Computed values

* Ba2LaCu2TlO7 in Pmm2, neutral O vacancy (site 1 of 4), 26-atom cell: DFT-PBEsol largest displacement of a host atom 0.107 Å
* Li4SiO4 in P-1, neutral O vacancy (site 2 of 4), 54-atom cell: DFT-PBE largest displacement of a host atom 0.170 Å
* WTiMo2S8 in P-6m2, neutral Ar interstitial, 36-atom cell: r2SCAN+D3(BJ) (remark: doubtful: a label or description may not fit the structure that was computed) largest displacement of a host atom 1.232 Å
* CSi₃ in P3m1, neutral vacancy on the Si sublattice (V_{Si}) (next to 1 C), 36-atom supercell: DFT-PBEsol largest displacement of a host atom 0.493 Å
* Cd₃ZnS₄ in P3m1, neutral Zn self-interstitial (Znᵢ), -2.4% biaxial epitaxial strain on (0001) (ordered-phase indexing), 32-atom simulation cell: DFT (LDA) largest displacement of a host atom 0.234 Å
* Ga₂AsSb in Pmm2, neutral As self-interstitial (Asᵢ), 24-atom supercell: DFT-PBEsol largest displacement of a host atom 1.106 Å
* Zn₅S₃Se₂ in Cm, neutral Se self-interstitial (Seᵢ), 30-atom supercell: DFT-PBE largest displacement of a host atom 1.212 Å
* orthorhombic ruthenium diboride, neutral O interstitial (Oᵢ), 24-atom supercell: DFT-r2SCAN largest displacement of a host atom 0.371 Å
* MgAl₃B₈ in Pmmm, neutral C interstitial (Cᵢ), 48-atom supercell: DFT-PBEsol largest displacement of a host atom 0.741 Å
* Ge₃Si₃N₈ in P6̄, neutral O interstitial (Oᵢ), 28-atom supercell: DFT-PBEsol largest displacement of a host atom 0.161 Å
* zinc-blende boron antimonide, neutral Cu interstitial (Cuᵢ), 32-atom supercell: DFT-PBEsol largest displacement of a host atom 0.084 Å
* Mg2AgCuSb2 in R3m, neutral Li interstitial, 24-atom cell: DFT-PBE largest displacement of a host atom 0.144 Å
* layered hexagonal aluminium nitride, neutral Al self-interstitial (Alᵢ), 48-atom supercell: DFT-PBEsol (remark: doubtful: the result may have an error that comes from the set-up or the analysis) largest displacement of a host atom 2.050 Å
* AlBNP in R3m, neutral P interstitial, 28-atom cell: PBE+D3(BJ) largest displacement of a host atom 1.365 Å
* Ti₃MoAl₈ in Imm2, neutral O interstitial (Oᵢ), 24-atom supercell: DFT-PBEsol largest displacement of a host atom 0.163 Å
* ScGaAl₂O₆ in R3, neutral H interstitial (Hᵢ), 40-atom supercell: DFT-PBEsol largest displacement of a host atom 0.437 Å